First-principles data

Nb3Co8 [C2/m], (100) surface, 8.0 Å film by PBE → magnetization M 0.53 Bohr magnetons per atom
IrCo2Ni, (100) film, about 10 Å thick ({100} on the underlying tetragonal axes), with Rh for the outermost Co by RPBE → magnetization M 1.10 Bohr magnetons per atom
CoFe3 [P4/mmm], (110) surface, 4.0 Å film by PW91 → magnetization M 2.45 Bohr magnetons per atom
CrPCl [#156], two-dimensional crystal, 2-layer stack by rev-vdW-DF2 → magnetization M 0.67 Bohr magnetons per atom